Calculated properties

a-InGaZnO4 obtained at a quenching rate of 3 K ps⁻¹, Ga atom (neighbours O at 1.84, 1.84, 1.86 and 1.90 Å; nearest metal Zn at 3.08 Å; 3.13 Å from the defect) at an O vacancy (charge +2; the missing O was bonded to 1 Ga and 2 Zn; nearest metals Ga at 2.0 Å, Zn at 2.1 Å, Zn at 2.7 Å, Ga at 3.1 Å and Ga at 3.1 Å) by r2SCAN ΔSCF (remark: not checked against measurements; a learned potential made the glass; the structure isn't a minimum in HSE06; includes a lasting rearrangement of the glass; without the cell's charged background, about 0.2 eV higher per unit of positive charge) -> core-electron binding energy shift ΔCEBE of Ga 2p from the Ga mean in the defect-free film -0.45 eV